Calculated properties

thermal ALD of HfSi on Si-terminated HfSi(210) (axes b < c < a) from HfCl4, then SiH2I2 (doses: 10 Pa for 2 s then 100 Pa for 10 s, with 5 s purges) was studied in a mean-field microkinetic model on optB88-vdW//rev-vdW-DF2 (worse than guessing on published processes) (remark: this model missed its lab check; no growth of HfSi; that may be false, as this functional puts deposition too far uphill), where its net Hf atom uptake per ALD cycle at 100 °C equals 0.00 atoms/nm², its net Si atom uptake per ALD cycle at 100 °C equals 0.00 atoms/nm², its net Hf atom uptake per ALD cycle at 200 °C equals 0.00 atoms/nm², its net Si atom uptake per ALD cycle at 200 °C equals 0.00 atoms/nm², its net Hf atom uptake per ALD cycle at 300 °C equals 0.00 atoms/nm² and its net Si atom uptake per ALD cycle at 300 °C equals 0.00 atoms/nm².
thermal ALD of HfN on Hf/N-terminated HfN(100) from Hf(N(CH3)2)3Cp, then N2H4 (doses: 10 Pa for 2 s then 100 Pa for 10 s, with 5 s purges) was studied in a mean-field microkinetic model on r2SCAN+rVV10//rev-vdW-DF2 (worse than guessing on published processes) (remark: this model missed its lab check; the model lacks some of a nitride's states, so a lack of growth may be false; growth from the precursor alone may be false; the model has no sink for the precursor's carbon, so any that stays limits growth; saturation is unsure, as dense layers rebuild the surface; self-limited growth, off the film's composition), where its net Hf atom uptake per ALD cycle at 400 °C equals 0.16 atoms/nm² and its net N atom uptake per ALD cycle at 400 °C equals 0.21 atoms/nm².